Computed values

| crystal | symmetry | theory | remark | energy of mixing from Sr2HfZrO6 and Sr2HfZrS6 in the I4/m structure [meV/atom] |
|---|---|---|---|---|
| Sr2HfZrS5O | Cm | GGA-PBE | doubtful: it includes the strain energy of another functional's geometry | 28.00 |